First-principles data

* (001)-oriented Ca3Au4Ge2 surface (space group C2/m), 15.9 Å thin film: HSE06 calculated band gap Eg 0.00 eV